{"formula": "NaBaAgGeSe₄", "sg": "I-4", "xc": "SevenNet-0 (machine-learned potential)", "enthalpy of formation [eV per atom]": -0.94}
{"formula": "GaBr₂I", "sg": "C2/m", "xc": "GLLB-SC", "remark": "doubtful", "direction-averaged hole mass mh (harmonic mean) [m₀]": 3.306}
{"formula": "KNa₂H₂F", "sg": "Amm2", "xc": "MS0", "enthalpy of formation [eV per atom]": -1.09}
{"formula": "CsCl-type CoSi", "sg": "Pm-3m", "case": "uniaxially strained by -0.5% along [001]", "xc": "LDA", "mean atomic volume [Å³/atom]": 10.2}